Calculated properties

crystal  case  functional  result
gas-phase ligand-exchange reaction ScBr₃ + Al(C₂H₅)₃ → Sc(C₂H₅)Br₂ + Al(C₂H₅)₂Br  -  ωB97X-D3(BJ)  d(Sc–C) of the new bond in the first product 2.11 Å; Mayer bond order of the new Sc-C bond in the first product 1.02; partial atomic charge (Hirshfeld) on Sc in product 1 0.55 e; d(Al–Br) of the new bond in the second product 2.27 Å; Mayer bond order of the second product's new aluminum–bromine bond 1.12; q(Al) (Hirshfeld, second product) 0.54 e
product complex of the gas-phase silylation Sc(Me-amd)Cp2 + SiH4 → Sc(Me-amd)(SiH3)Cp + CpH  singlet; Me-amd: N,N'-dimethylacetamidinate  ωB97X-D3(BJ)  r(Sc–C) of the scissile bond 2.98 Å; MBO of the Sc–C bond that breaks in the reaction 0.25; r(H–Si) of the scissile bond 3.24 Å; MBO of the H–Si bond that breaks in the reaction 0.00; r(Sc–Si) for the bond made in the reaction 2.70 Å; Sc–Si Mayer BO (bond made in the reaction) 0.82